compound & symmetry & case & theory & remark & volume [Å^3/atom] \\
\hline
PbPdF6 & R-3 & (0001) plane strained biaxially by -1% & HSE12s+SOC & doubtful: it relaxed to a cell whose proportions differ from the given one's by over 8% & 18.9 \\